DFT results

r²SCAN+rVV10 gives Na2PbTeSe (space group Cmcm) a ΔEf of -0.9 eV per atom.

DFT (r2SCAN) predicts that Sr2PdPtAl4 (space group Amm2) has a ΔEf of -0.8 eV per atom.

DFT (r2SCAN) predicts that Zr2CrNi9 (space group P4/mmm) has a ΔEf of -0.2 eV per atom.

r²SCAN+rVV10 gives RbCmPo2 (space group R-3m) a ΔEf of -1.3 eV per atom.